{"formula": "amorphous HfF4", "case": "reaction Hf(CH3)* + F* + Al(CH3)3(g) → Hf(CH3)2* + AlF(CH3)2(g) at a top Hf atom (originally bonded to 6 F), cell area 1.39 nm²", "xc": "ωB97M-V//r2SCAN+rVV10", "remark": "not checked against measurements; one site of one small amorphous model", "reaction energy of ligand uptake [eV]": 0.29}
{"formula": "amorphous HfO2 with 6.7 F per nm²", "case": "reaction Hf(HCOO)2* + F* + HCOOH(g) → Hf(HCOO)3* + HF(g) at a top Hf atom (originally bonded to 5 F and 1 O), 1.19 nm² cell", "xc": "ωB97M-V//r2SCAN+rVV10", "remark": "not checked against measurements; a state may be metastable; one patch of a glass that a learned potential made; the surface is metastable, as it has a lower form", "reaction energy of ligand uptake [eV]": 0.07}